compound; system; method; remark; result
Pt(CH3)2(CO)2 adsorbed on Si-terminated PtSi(011) (axes b < a < c) precovered with 3.8 CH3 per nm²; slab cell with a surface area of 1.58 nm²; optB88-vdW//rev-vdW-DF2; "the same calculation in rev-vdW-DF2 missed its lab check on clean surfaces; it may split as it lands"; coverage-induced change in adsorption energy from the clean surface (positive if weaker) 0.04 eV
clean Ta(110); ordered monolayer of the amine C4H11N (R-NH2 → RNH2*, R = butyl); optB88-vdW on rev-vdW-DF2 geometries; this kind of calculation missed its lab check; surface coverage that minimizes the energy per molecule (out of 3.72, 4.35 and 5.21) 3.72 molecules/nm²